[hybrid DFT (HSE06)] β-Si₃N₄ (P6₃/m), tantalum at an interstitial site (Taᵢ), charge 0, spin 1/2, about S6 symmetry, nucleus: N with 3 Si at 1.72 to 1.74 Å, 3.34 Å from the atom with the most spin, mean of 6 alike: isotropic ¹⁴N hyperfine coupling a = 2.72 MHz, axial ¹⁴N hyperfine coupling b (A∥ = a + 2b) = 0.57 MHz, quadrupole coupling eQVzz/h of ¹⁴N = -2.33 MHz, field-gradient asymmetry η = 0.12, net spin on the atom (in its Voronoi cell) = 0.021 electrons, net s spin on the atom (in its PAW sphere) = 0.001 electrons